Simulation summary

ωB97X-D3(BJ) predicts that the initial complex of RhCl3 with SiH(CH3)3 on the gas-phase ligand-exchange pathway to RhHCl2 + SiCl(CH3)3 (2S+1 = 1) has a length of the additional Rh-Si bond between the two reactants of 2.36 Å, a Rh-Si Mayer bond order (extra bond between the reactants) of 0.69, a length of the additional Rh-C bond between the two reactants of 2.47 Å, a Rh-C Mayer bond order (extra bond between the reactants) of 0.23, a length of the additional Rh-H bond between the two reactants of 2.08 Å and a Rh-H Mayer bond order (extra bond between the reactants) of 0.14.